Calculated properties

DFT (PBE) gives ScNbH2 (scandium niobium hydride) [Pmmm, No. 47] (ε_biax = +3.6% in the (100) plane, all other strains zero) a density of states within about 0.2 eV of the Fermi level of 0.472 states/eV per atom, an energy relative to the unstrained cell of 24.52 meV/atom and a mean in-plane stress, positive in tension of 8.960 GPa. PW91 gives Li2AgSn intermetallic [F-43m, No. 216] a density of states within about 0.2 eV of the Fermi level of 0.274 states/eV per atom and a mean Fermi velocity of 9.853 10⁵ m/s. TPSS gives KAlZr2O6 (potassium aluminum zirconium oxide) [Fm-3m, No. 225] a density of states within about 0.2 eV of the Fermi level of 0.464 states/eV per atom. DFT (PBE) gives TaNbC2 [P-6m2] a density of states within about 0.2 eV of the Fermi level of 0.851 states/eV per atom. PBE+D4 predicts that In2GaN2As [Imm2] has a density of states within about 0.2 eV of the Fermi level of 0.163 states/eV per atom. WC gives titanium nitride a density of states within about 0.2 eV of the Fermi level of 0.405 states/eV per atom and a mean Fermi velocity of 7.300 10⁵ m/s. DFT-LDA predicts that rock-salt YS [Fm-3m] has a density of states within about 0.2 eV of the Fermi level of 0.415 states/eV per atom and a mean Fermi velocity of 9.549 10⁵ m/s. DFT (PBEsol) gives Cu3Au-type PtNi3 a density of states within about 0.2 eV of the Fermi level of 1.609 states/eV per atom, a mean Fermi velocity of 2.583 10⁵ m/s, a spin polarisation near the Fermi level of -62.58 % and a largest spin moment on one atom of 0.724 μB. DFT (PBE) gives W3Mo4 intermetallic [R3m, No. 160] (uniaxial strain ε = -0.75% along [0001]) a density of states within about 0.2 eV of the Fermi level of 0.547 states/eV per atom. r2SCAN meta-GGA predicts that Hf3MoN4 (hafnium molybdenum nitride) [Imm2, No. 44] has a density of states within about 0.2 eV of the Fermi level of 0.344 states/eV per atom. DFT (PBEsol) gives La2ScTiO6 (lanthanum scandium titanium oxide) [P4/mmm, No. 123] (remark: doubtful) a density of states within about 0.2 eV of the Fermi level of 0.410 states/eV per atom, a spin polarisation near the Fermi level of 4.70 % and a largest spin moment on one atom of 0.047 μB. DFT (PBEsol) predicts that ordered Ta0.6Nb0.4C [R-3m, No. 166] has a density of states within about 0.2 eV of the Fermi level of 0.336 states/eV per atom.